Simulation summary

Q: What does TM give for Na substituting for Mg in Mg2C3 [Pnnm] (1 in 16) (remark: doubtful: the moment doesn't fit the electron count, so bands are partly filled on this k-mesh)?
A: The net spin moment of the cell is 0.767 μB and the largest spin moment on one atom is 0.059 μB.

Task: estimate the optB86b-vdW result for La substituting for Ba (5-fold site) in Ba2OFAt [C2/m] (1 in 12) (remark: doubtful: the k-mesh, or the interpolation on it, may be too coarse).
Answer: net spin moment of the cell 0.925 μB